At the DFT (r2SCAN) level, antiperovskite Er₃TlC (space group Pm3̄m) shows a bulk modulus of 90 GPa.
According to DFT (r2SCAN), Ag2GaBSe4 (space group I-4) has a bulk modulus of 66 GPa.
According to DFT (r2SCAN), NiAuBi₂ (space group P3̄m1) has a bulk modulus of 89 GPa.
At the DFT (r2SCAN) level, YPdGa₂ (space group Cmcm) shows a bulk modulus of 107 GPa.